DFT results

Task: estimate the r2SCAN+SOC result for the (110) surface of Sc4Rh3Cu (P4/mmm) (4.5 Å film) (remark: doubtful: it includes the strain energy of another functional's geometry).
Answer: specific surface energy 1.50 J/m²

Task: estimate the hybrid DFT (HSE06) result for a substitutional Cl impurity at the Se site (Cl(Se)) in MgCd3SeTe3 (Amm2) (1 in 4).
Answer: theoretical largest energy gap near the Fermi level 1.402 eV and theoretical energy gap between occupied and unoccupied states 0.000 eV

Task: estimate the r2SCAN+D3(BJ) result for Ge substituting for C in Nb2GaC MAX phase (P63/mmc) (1 in 8).
Answer: electronic DOS in a window of about ±0.4 eV centered on the Fermi energy 0.431 states/eV per atom

Q: What does optPBE-vdW give for neutral Sb on the In site (Sb(In)) in InGa3N2Sb2 (R3m) (32-atom cell, from the pure elements) (remark: doubtful: it includes the strain energy of another functional's geometry)?
A: The formation energy is 1.30 eV.

Q: What does SevenNet-l3i5 (machine-learned potential) give for the (11-20) surface plane of IrCo2 (P-6m2) (5.2 Å film) (remark: not the ground state)?
A: The specific surface energy is 2.88 J/m².

Q: What does DFT (r2SCAN) give for a substitutional As impurity at the Co site (As(Co)) in A15 V3Co (1 in 8) (remark: doubtful: the average over energy may be far from the value at the Fermi level itself, and can even change the other way)?
A: The electronic DOS in a window of about ±0.4 eV centered on the Fermi energy is 0.946 states/eV per atom.

Task: estimate the hybrid DFT (HSE06) result for neutral Li on the Tl site (Li(Tl)) in Na2LiTlCl6 (R3) (40-atom cell, from the pure elements) (remark: doubtful: it includes the strain energy of another functional's geometry).
Answer: formation energy 0.78 eV

Q: What does MS0 give for a substitutional Pt impurity at the Li site (Pt(Li)) in LiSr2SiO4F (P2_1/m) (1 in 4)?
A: The theoretical energy gap between occupied and unoccupied states is 1.241 eV.

Task: estimate the DFT (PBEsol) result for a substitutional Se impurity at the S site (Se(S)) (next to 2 Hf and 1 Zr) in a sheet of Hf3ZrS8 (1 in 24).
Answer: electron affinity 5.29 eV

Task: estimate the N12 result for the (100) surface plane of MgGa2SiN4 (I-42m) (11.4 Å film).
Answer: electron affinity 5.49 eV

Q: What does LDA+U give for the (110) surface plane of VGaO3 (Cmcm) (9.0 Å film) (remark: not the ground state)?
A: The theoretical VBM–CBM gap is 1.19 eV.

Q: What does hybrid DFT (HSE06) give for the (110) surface plane of HfZr4Zn5 (P4/mmm) (9.3 Å film)?
A: The work function Φ is 4.12 eV.